Formula  Method  Remark  Result
Ir(111) on ZnO(10−10) (wurtzite structure)  r2SCAN+rVV10  this method failed a lab check: a work of adhesion's change between two substrates  work of interfacial separation per unit area 1.70 J m-2; effective work of adhesion min(W_sep, 2γ_metal) 1.70 J m-2; equilibrium wetting angle θ_eq 115 degrees
Pnma NiGe(101) on Pnnm InS(100)  r2SCAN+rVV10 with HSE06 band edges  this method failed a lab check: a barrier's change between two metals on one substrate  n-type barrier height 0.39 eV; p-type barrier height 1.49 eV
orthorhombic Cu₂GeTe₃(010)/rhombohedral MnTiO₃(101̄4)  r2SCAN+rVV10 with HSE06 band edges  this method failed a lab check: a barrier's change between two metals on one substrate  n-type barrier height 1.46 eV; p-type barrier height 1.90 eV
hexagonal SrAgP(101̄0)/tetragonal PbTiO₃(210) interface  r2SCAN+rVV10 with HSE06 band edges  -  valence band offset (SrAgP relative to PbTiO₃) 2.64 eV; conduction band offset (SrAgP relative to PbTiO₃) 0.73 eV
α-AlAsO₄(011̄2)/orthorhombic ScAlN₂(110) [wurtzite (10-10)]  r2SCAN+rVV10  -  interface separation energy 2.23 J m-2; minimum atom–atom distance between film and substrate 1.75 Å; interface dipole potential step ΔV 0.69 eV
cubic Ni₃Ge(110)/cubic ZnSe(110)  r2SCAN+rVV10  -  minimum atom–atom distance between film and substrate 2.27 Å; interface dipole potential step ΔV -0.23 eV
Os(0001)/fluorite-structured CaF₂(111)  r2SCAN+rVV10  this method failed a lab check: a work of adhesion's change between two substrates  work of interfacial separation per unit area 0.57 J m-2; effective work of adhesion min(W_sep, 2γ_metal) 0.57 J m-2; equilibrium wetting angle θ_eq 148 degrees
orthorhombic FeSe₂(010)/trigonal Ge₂Sb₂Te₅(0001)  r2SCAN+rVV10  -  interface separation energy 0.43 J m-2; minimum atom–atom distance between film and substrate 2.92 Å; interface dipole potential step ΔV 0.55 eV